Calculated properties

r2SCAN run on AgNiZr2 in Fm-3m, No. 225 finished: DOS near EF (about ±0.2 eV) = 1.287 states/eV per atom, mean carrier speed at the Fermi energy = 3.125 10⁵ m/s
r2SCAN+SOC run on ZnYMgGe2 in P3m1, No. 156 finished: DOS near EF (about ±0.2 eV) = 0.403 states/eV per atom
HSE06 run on AlBNP in Pmm2, -1% biaxial strain in the (010) plane finished: DOS near EF (about ±0.2 eV) = 0.137 states/eV per atom, energy difference ΔE with respect to the unstrained lattice = 2.117 meV atom⁻¹, average in-plane stress (tensile positive) = -2.632 GPa
r2SCAN+rVV10 run on ordered Mn2Ga0.5Al0.5 in Cmmm, No. 65, -1.2% (001) biaxial strain finished: DOS near EF (about ±0.2 eV) = 0.964 states/eV per atom, energy difference ΔE with respect to the unstrained lattice = 4.809 meV atom⁻¹, average in-plane stress (tensile positive) = -6.022 GPa
r2SCAN run on Fe2Na2OTe2 in I4/mmm, No. 139, at the lattice parameters of Na2Fe2OSe2 finished: DOS near EF (about ±0.2 eV) = 0.329 states/eV per atom, spin polarisation in the vicinity of the Fermi level = -57.43 %, largest local spin magnetic moment μ_spin = 3.366 Bohr magnetons
HSE06 run on Zn4NiLu in P-6m2, No. 187 finished: DOS near EF (about ±0.2 eV) = 0.340 states/eV per atom
LDA run on SnSTe in P63mc, +1% uniaxial strain along [1-100] finished: DOS near EF (about ±0.2 eV) = 0.318 states/eV per atom
MS2 run on AlNb in P63/mmc, No. 194 finished: DOS near EF (about ±0.2 eV) = 0.607 states/eV per atom, mean carrier speed at the Fermi energy = 5.085 10⁵ m/s
AM05 run on HgCd2Sn2Te5 in Imm2 (remark: doubtful) finished: DOS near EF (about ±0.2 eV) = 0.279 states/eV per atom
WC run on SnZnPdSc in F-43m, No. 216 finished: DOS near EF (about ±0.2 eV) = 0.453 states/eV per atom, mean carrier speed at the Fermi energy = 6.250 10⁵ m/s
HSE06 run on AlAg4 in C2/m, No. 12, at the lattice parameters of Ag4In finished: DOS near EF (about ±0.2 eV) = 0.259 states/eV per atom
HSE06 run on NbW in Pmm2 finished: DOS near EF (about ±0.2 eV) = 0.692 states/eV per atom